Q: What does r2SCAN meta-GGA give for As2Cd2GeP2Sn in C2?
A: The electron effective mass is 0.04 m_e.

Q: What does rVV10 give for a 2D slab of HfPt3S8 in C2/m (1L)?
A: The electron effective mass is 0.33 m_e.

Q: What does vdW-DF2 give for Sr3CaS4 in P4/mmm (remark: doubtful)?
A: The electron effective mass is 0.44 m_e.

Task: estimate the rVV10 result for a 2D slab of CdI2 (cadmium iodide) in P-3m1 (1L).
Answer: electron effective mass 0.48 m_e